First-principles data

| formula | system | method | remark | result |
|---|---|---|---|---|
| non-crystalline In-Ga oxide of metal composition In:Ga = 1:5 | Ga atom (bonded to 6 O at 1.88 to 2.24 Å), defect-free quenched configuration #8 | HSE06 on r²SCAN geometries | such values missed their lab check; a learned potential made the glass | ⁷¹Ga quadrupole coupling constant (C_Q) -23.6 MHz |
| amorphous In-Zn oxide (In:Zn = 2:1) | In atom (with a share of the trapped electrons; neighbours O at 2.20, 2.23, 2.25 and 2.28 Å; nearest metal Zn at 2.56 Å; 2.7 Å from the defect) at interstitial H (charge -1; as a hydroxyl; nearest metals Zn at 2.5 Å, Zn at 2.7 Å, In at 2.7 Å, In at 3.0 Å and In at 3.0 Å) | HSE06 ΔSCF on r²SCAN geometries | not checked against measurements; a learned potential made the glass; the structure isn't a minimum in HSE06; it may ionize in a larger cell; metals trap two of the electrons, and in HSE06 such forms are almost never as stable as charge +1; includes a lasting rearrangement of the glass; without the cell's charged background, about 0.2 eV higher per unit of positive charge | XPS chemical shift ΔE_b of the In 3d level relative to its mean in the defect-free film -0.43 eV |
| gas-phase conversion of WH(O)Cl3 to WH2(O)Cl2 via protonolysis by H2 with release of HCl | - | transition-state theory with Eckart tunneling on PW6B95-D3(BJ)//ωB97X-D3(BJ) (ωB97X-V for some structures) | the same calculation in ωB97M-V missed its lab check on rates | log10 rate constant (cm3 molecule-1 s-1, 100 °C, high-P limit) -28.3; log10 rate constant (cm3 molecule-1 s-1, 200 °C, high-P limit) -24.9; log10 rate constant (cm3 molecule-1 s-1, 300 °C, high-P limit) -22.7; log10 rate constant (cm3 molecule-1 s-1, 400 °C, high-P limit) -21.1 |
| the reaction Cu(iPr-amd)* → Cu(CH3CH(CH2)NC(CH3)NCH(CH3)CH3)* + H* on Al-terminated θ-CuAl2(001) precovered with 2.7 CH3CH(CH2)CH3 per nm² | 1.83 nm² cell, iPr-amd: N,N'-diisopropylacetamidinate | rev-vdW-DF2 | the surface itself rearranges; counts from the reactant's rearranged layer; the search may have missed a lower arrangement of the layer | r(C···H) of the scissile bond in the transition structure 1.59 Å; ν‡ (magnitude of the imaginary frequency, fixed slab) 1236 1/cm; transition-state net Bader charge of the adsorbate -2.01 e; zero-point energy correction to the forward activation energy -0.20 eV |